Simulation summary

[r2SCAN] α-Zr₂N₂S, at 600 K: phonon thermal conductivity along the a axis = 9.1 W/m·K, b-axis lattice thermal conductivity = 9.1 W/m·K, κL,c = 4.3 W/m·K
[HSE06+SOC] InTa3O9 (P21/m), electrons: S (600 K, doping 1e+18 cm⁻³) = -600 μV K⁻¹, S (600 K, doping 1e+19 cm⁻³) = -403 μV K⁻¹, S (600 K, doping 1e+20 cm⁻³) = -217 μV K⁻¹, S (600 K, doping 1e+21 cm⁻³) = -90 μV K⁻¹
[r2SCAN] RhIn3 (P42/mnm): average vibrational frequency of the rhodium atoms = 156 cm⁻¹, average vibrational frequency of the indium atoms = 102 cm⁻¹
[r2SCAN] Ru₂HfSi (Fm3̄m, cubic): phonon free energy at 50 K = 38 meV/atom, phonon free energy at 100 K = 36 meV/atom, phonon free energy at 200 K = 22 meV/atom, phonon free energy at 298 K = -2 meV/atom, phonon free energy at 600 K = -118 meV/atom, phonon free energy at 1000 K = -331 meV/atom
[r2SCAN] Ti₅Si₃C (P6₃/mcm, hexagonal): energy below which phonons contribute half of the electrical resistivity at 77 K = 12 meV
[r2SCAN+U] FeS₂O₆ (P1̄, triclinic), at 300 K: frequency at 50% cumulative lattice thermal conductivity = 45 cm⁻¹, frequency at 90% cumulative lattice thermal conductivity = 126 cm⁻¹
[r2SCAN] Zn2SnGeN4 (I-4) (remark: signs depend on the cell's orientation): optical-phonon contribution to the Pockels tensor element r51 = 0.05 pm/V, optical-phonon contribution to the Pockels tensor element r13 = -0.02 pm/V, optical-phonon contribution to the Pockels tensor element r63 = -0.63 pm/V, optical-phonon contribution to the Pockels tensor element r41 = -0.55 pm/V
[r2SCAN] Ga2Ti7O6 (C2/m): energy below which phonons contribute half of the electrical resistivity at 77 K = 16 meV
[r2SCAN+rVV10] AsO₂ (Pnma, orthorhombic): calculated Eg (direct) = 4.68 eV
[HSE06] BaGa2O4 (P6322): clamped-ion dielectric permittivity ε(∞) = 3.06, index of refraction = 1.75, n_max − n_min = 0.012, sub-gap reflectivity R = 0.074, electronic polarizability αe = 10.8 Å³ per formula unit
[r2SCAN] Ca₃LaP₃ (P2₁3, cubic), at 300 K: lattice thermal conductivity = 2.1 W/m·K, isotopically pure κph = 2.1 W/m·K, lattice thermal conductivity at a crystallite size of 100 nm = 1.7 W/m·K, lattice contribution to the thermal diffusivity = 1.3 mm²/s, constant-volume volumetric heat capacity ρc_v = 1.56 MJ/(m³ K), anharmonic linewidth/frequency (heat-capacity-weighted, %) = 1.6
[HSE06+SOC] Li₇Ge₂ (Cmmm, orthorhombic): 300 K conductivity-to-relaxation-time ratio (undoped) = 140 ×10¹⁸ per Ω m s, 600 K conductivity-to-relaxation-time ratio (undoped) = 140 ×10¹⁸ per Ω m s, 900 K conductivity-to-relaxation-time ratio (undoped) = 140 ×10¹⁸ per Ω m s